Computed values

HSE gives Bi2Sr3BaS (I4mm) (remark: doubtful: the cell and its end members may not have kept one structure) a mixing energy relative to Sr4Bi2S and Ba4Bi2S in the I4/mmm structure of -38.49 meV atom⁻¹.